Computed values

Within r2SCAN+rVV10, CuC$_{10}$N$_2$H$_8$Br$_4$ (#2) is found to have a mean Bader basin volume (N) of 11.9 Å³, a mean Bader basin volume (H) of 6.4 Å³, a mean Bader basin volume (Cu) of 12.2 Å³, a mean Bader basin volume (C) of 10.6 Å³ and a mean Bader basin volume (Br) of 36.2 Å³.
Within r²SCAN, Sc4CuZn (P4/mmm) is found to have a mean Bader basin volume (Sc) of 15.9 Å³, a mean Bader basin volume (Cu) of 25.9 Å³ and a mean Bader basin volume (Zn) of 27.2 Å³.
Within r2SCAN+rVV10, ordered Cs$_{0.5}$K$_{1.5}$CuAs (#6) is found to have a mean Bader basin volume (Cs) of 36.4 Å³, a mean Bader basin volume (K) of 22.7 Å³, a mean Bader basin volume (Cu) of 22.7 Å³ and a mean Bader basin volume (As) of 40.3 Å³.
NbCrSi (#62) was studied in r²SCAN, where its mean Bader basin volume (Nb) equals 14.9 Å³, its mean Bader basin volume (Cr) equals 11.7 Å³ and its mean Bader basin volume (Si) equals 17.4 Å³.
PrScGe (I4/mmm) was studied in r²SCAN, where its mean Bader basin volume (Pr) equals 25.1 Å³, its mean Bader basin volume (Sc) equals 16.2 Å³ and its mean Bader basin volume (Ge) equals 34.6 Å³.
cotunnite (PbCl2) (Pnma) was studied in r2SCAN+rVV10, where its mean Bader basin volume (Pb) equals 23.0 Å³ and its mean Bader basin volume (Cl) equals 27.2 Å³.
Within r²SCAN, La$_3$Mg$_2$Al (#123) is found to have a mean Bader basin volume (La) of 30.0 Å³, a mean Bader basin volume (Mg) of 29.3 Å³ and a mean Bader basin volume (Al) of 33.2 Å³.
Within r²SCAN, BaMgZn$_2$Si$_2$ (#164) is found to have a mean Bader basin volume (Ba) of 27.6 Å³, a mean Bader basin volume (Mg) of 6.3 Å³, a mean Bader basin volume (Zn) of 19.2 Å³ and a mean Bader basin volume (Si) of 27.7 Å³.
Within r²SCAN, Pt$_3$Au$_5$ (#65) is found to have a mean Bader basin volume (Pt) of 16.8 Å³ and a mean Bader basin volume (Au) of 16.5 Å³.
Nb2Ni2GeSi (Pmc21) was studied in r²SCAN, where its mean Bader basin volume (Nb) equals 14.0 Å³, its mean Bader basin volume (Ni) equals 12.5 Å³, its mean Bader basin volume (Ge) equals 15.6 Å³ and its mean Bader basin volume (Si) equals 13.9 Å³.
Cr$_4$Ga$_2$CN (#164) was studied in r²SCAN, where its mean Bader basin volume (Cr) equals 9.9 Å³, its mean Bader basin volume (Ga) equals 16.9 Å³, its mean Bader basin volume (C) equals 10.0 Å³ and its mean Bader basin volume (N) equals 9.8 Å³.
Within r2SCAN+rVV10, Ba$_2$Pd$_4$Bi$_3$As (#115) is found to have a mean Bader basin volume (Ba) of 26.4 Å³, a mean Bader basin volume (Pd) of 22.4 Å³, a mean Bader basin volume (Bi) of 27.4 Å³ and a mean Bader basin volume (As) of 23.7 Å³.
CaMnTi(PO$_4$)$_3$ (#9) was studied in r2SCAN+U, where its mean Bader basin volume (Ca) equals 13.2 Å³, its mean Bader basin volume (Mn) equals 7.6 Å³, its mean Bader basin volume (Ti) equals 6.9 Å³, its mean Bader basin volume (P) equals 2.8 Å³ and its mean Bader basin volume (O) equals 15.9 Å³.
Within r²SCAN, GdRhIn (#189) is found to have a mean Bader basin volume (Gd) of 17.9 Å³, a mean Bader basin volume (Rh) of 24.6 Å³ and a mean Bader basin volume (In) of 21.8 Å³.
Within r²SCAN, BaAgCr$_2$O$_8$ (#2) is found to have a mean Bader basin volume (Ag) of 14.8 Å³, a mean Bader basin volume (Ba) of 23.7 Å³, a mean Bader basin volume (Cr) of 7.1 Å³ and a mean Bader basin volume (O) of 14.6 Å³.
Within r²SCAN, Pd$_6$PtAu$_3$ (#55) is found to have a mean Bader basin volume (Pd) of 15.0 Å³, a mean Bader basin volume (Pt) of 16.6 Å³ and a mean Bader basin volume (Au) of 17.0 Å³.
RhPdZn6 (P4/mmm) was studied in r²SCAN, where its mean Bader basin volume (Rh) equals 17.5 Å³, its mean Bader basin volume (Pd) equals 17.4 Å³ and its mean Bader basin volume (Zn) equals 12.4 Å³.
Within r2SCAN+rVV10, CdInSnCl$_5$ (#15) is found to have a mean Bader basin volume (Cd) of 20.1 Å³, a mean Bader basin volume (In) of 32.3 Å³, a mean Bader basin volume (Sn) of 22.5 Å³ and a mean Bader basin volume (Cl) of 33.7 Å³.
ScNiZn$_4$ (#51) was studied in r²SCAN, where its mean Bader basin volume (Sc) equals 12.0 Å³, its mean Bader basin volume (Ni) equals 14.8 Å³ and its mean Bader basin volume (Zn) equals 15.8 Å³.
Within r2SCAN+rVV10, CaHgAl$_2$Br$_8$ (#148) is found to have a mean Bader basin volume (Ca) of 14.1 Å³, a mean Bader basin volume (Hg) of 41.6 Å³, a mean Bader basin volume (Al) of 5.4 Å³ and a mean Bader basin volume (Br) of 39.2 Å³.
C$_2$H$_2$F$_3$KO$_4$S (#14) was studied in r2SCAN+rVV10, where its mean Bader basin volume (K) equals 19.0 Å³, its mean Bader basin volume (H) equals 5.5 Å³, its mean Bader basin volume (C) equals 5.3 Å³, its mean Bader basin volume (O) equals 16.8 Å³, its mean Bader basin volume (S) equals 3.6 Å³ and its mean Bader basin volume (F) equals 15.6 Å³.
Within r²SCAN, Yb$_3$Zn$_{11}$ (#71) is found to have a mean Bader basin volume (Yb) of 16.5 Å³ and a mean Bader basin volume (Zn) of 17.7 Å³.
Within r²SCAN, Ta$_2$Mn$_3$Fe (#194) is found to have a mean Bader basin volume (Ta) of 15.4 Å³, a mean Bader basin volume (Mn) of 12.5 Å³ and a mean Bader basin volume (Fe) of 13.1 Å³.
Within r²SCAN, Ti$_2$Ta$_2$Rh (#139) is found to have a mean Bader basin volume (Ti) of 10.7 Å³, a mean Bader basin volume (Ta) of 19.5 Å³ and a mean Bader basin volume (Rh) of 21.5 Å³.
Al$_2$GeO$_5$ (#63) was studied in r²SCAN, where its mean Bader basin volume (Al) equals 3.3 Å³, its mean Bader basin volume (Ge) equals 6.3 Å³ and its mean Bader basin volume (O) equals 13.2 Å³.
Within r2SCAN+U, Mg30FeCrO32 (Pmmm) is found to have a mean Bader basin volume (Mg) of 4.5 Å³, a mean Bader basin volume (Fe) of 9.0 Å³, a mean Bader basin volume (Cr) of 9.2 Å³ and a mean Bader basin volume (O) of 14.0 Å³.
Within r2SCAN+U, CeAl$_2$AmO$_6$ (#44) is found to have a mean Bader basin volume (Ce) of 15.8 Å³, a mean Bader basin volume (Al) of 3.1 Å³, a mean Bader basin volume (Am) of 16.2 Å³ and a mean Bader basin volume (O) of 11.4 Å³.
Within r2SCAN+U+rVV10, RbPbMnBr5 (C2/c) is found to have a mean Bader basin volume (Rb) of 30.2 Å³, a mean Bader basin volume (Pb) of 25.6 Å³, a mean Bader basin volume (Mn) of 15.4 Å³ and a mean Bader basin volume (Br) of 43.3 Å³.
Sc$_6$GaTe$_5$ (#12) was studied in r2SCAN+rVV10, where its mean Bader basin volume (Sc) equals 12.5 Å³, its mean Bader basin volume (Ga) equals 32.1 Å³ and its mean Bader basin volume (Te) equals 37.7 Å³.
Within r²SCAN, Sc3AgC (R-3c) is found to have a mean Bader basin volume (Sc) of 12.0 Å³, a mean Bader basin volume (Ag) of 36.8 Å³ and a mean Bader basin volume (C) of 18.5 Å³.
Sc$_2$Co$_3$Si (#166) was studied in r²SCAN, where its mean Bader basin volume (Sc) equals 10.5 Å³, its mean Bader basin volume (Co) equals 15.0 Å³ and its mean Bader basin volume (Si) equals 16.1 Å³.
MoMnFe (#74) was studied in r²SCAN, where its mean Bader basin volume (Mo) equals 15.3 Å³, its mean Bader basin volume (Mn) equals 11.1 Å³ and its mean Bader basin volume (Fe) equals 11.8 Å³.